Calculated properties

crystal & space group & case & method & volume [Å³/atom] \\
\hline
ordered Mg0.5Zn0.5O & No. 160 & -0.8% isotropic strain within the (0001) plane & GGA-PBE & 12.1 \\
ordered CdSe0.5Te0.5 & No. 160 & - & GGA-PBE & 33.4 \\